Simulation summary

LaIr2Zn2B (space group P4/mmm) was studied in DFT (PBEsol), where its incompressibility equals 160 GPa.
Within DFT (PBEsol), ZnMo2C (space group P-6m2) is found to have an incompressibility of 218 GPa.
Within DFT (PBEsol), Al8CuTiW2 (space group P312) is found to have an incompressibility of 137 GPa.
A15 BiNb3 was studied in PET-OMAD-S (machine-learned potential), where its incompressibility equals 160 GPa.